When one impact of a neutral 5 eV O atom on reconstructed clean β-Si3N4(0001) (along the surface normal, targeted 0.1 Å off the highest Si atom, path 0.10 Å from Si (0.6 Å below the top) and 1.66 Å from N (at the top), 0 K slab, depth zero at the host's highest atom, positive downward) is calculated with r²SCAN molecular dynamics (remark: the total energy wasn't well conserved; one trajectory, not a mean), the E_kin,proj(t = 54.3 fs) is 1.92 eV, the E_kin,proj(t = 71.3 fs) is 0.70 eV, the E_kin,proj(t = 102.8 fs) is 0.18 eV, the E_kin,proj(t = 124.3 fs) is 1.23 eV, the E_kin,proj(t = 186.3 fs) is 0.07 eV and the E_kin,proj(t = 228.4 fs) is 0.15 eV.